Calculated properties

At the MACE-MPA-0 (machine-learned potential) level, B4P2AsSb (Cm, #8) (remark: without LO-TO splitting) shows a highest zone-center phonon of 571 cm⁻¹. At the r2SCANh+SOC level, AlScN2 (P3m1, #156) (in the GaAlN2 lattice) shows a computed band gap of 4.18 eV. According to LDA, SnZn3Au3Ge (Pm, #6) has a computed band gap of 0.00 eV. According to LDA, PbCdAs2 (P-4m2, #115) (at p = 8 GPa) has a density of states within about 0.2 eV of the Fermi level of 0.127 states/eV per atom. According to GGA-PBEsol, GaAl2SbAs2 (Immm, #71) (at p = 2 GPa) has a volume of 19.5 Å³ per atom. According to LDA, YIn5N6 (P31m, #157) (remark: doubtful) has a hole mass (harmonic mean over directions) of 0.358 m_e. At the MACE-MPA-0 (machine-learned potential) level, Fe (iron) (I4/mmm, #139) (-1.2% uniaxial deformation along [001]) (remark: doubtful) shows an energy relative to the unstrained cell of 0.397 meV/atom and a uniaxial stress, positive in tension of -1.027 GPa. At the GGA-PBE level, a two-dimensional structure of PtZrS2Se2 (+1.6% equibiaxial in-plane strain) shows a mean distance to the nearest neighbour of 2.484 Å, a height between the outermost atoms of 3.182 Å, a shortest distance from Zr to its first shell of neighbours of 2.467 Å and a longest distance from Zr to its first shell of neighbours of 2.866 Å.